Calculated properties

DFT (r2SCAN) run on tantalum niobium iron phosphide (TaNb4Fe4P4) in I4/m, (0 0 1) slab finished: vacuum work function = 4.2 eV
DFT (r2SCAN) run on (3 1 -2) intermetallic VCo3Pd2 surface in C2/m finished: vacuum work function = 4.7 eV
DFT (r2SCAN) run on ZrTi5C6 in C2/m, (131) surface finished: vacuum work function = 4.5 eV
DFT (r2SCAN) run on vanadium manganese carbide (V3Mn4C5) in P-3m1, (01-12) slab finished: vacuum work function = 4.0 eV
DFT (PBEsol) run on (10-10) Ti2BS surface in P6_3/mmc finished: vacuum work function = 4.3 eV
DFT (PBEsol) run on (10-11) intermetallic ScHf2Ni9 surface in R-3m, NM calculation finished: vacuum work function = 4.0 eV
DFT (r2SCAN) run on (1 0 2) intermetallic NiRhAl2 surface in P4/mmm, NM calculation finished: vacuum work function = 4.9 eV
DFT (r2SCAN) run on (0 0 1) intermetallic V2Pd4Au3 surface in Immm finished: vacuum work function = 4.9 eV
DFT (r2SCAN) run on (0 1 0) GaAsSe surface in Pm finished: vacuum work function = 5.3 eV
DFT (r2SCAN) run on (1 0 0) intermetallic MgZrCu4 surface in F-43m finished: vacuum work function = 4.0 eV
DFT (r2SCAN) run on FePd6Au in P4/mmm, (113) surface finished: vacuum work function = 5.0 eV
r2SCAN+rVV10 run on strontium cadmium indium antimonide (SrCdInSb2) in R-3m, (10-14) slab finished: vacuum work function = 3.7 eV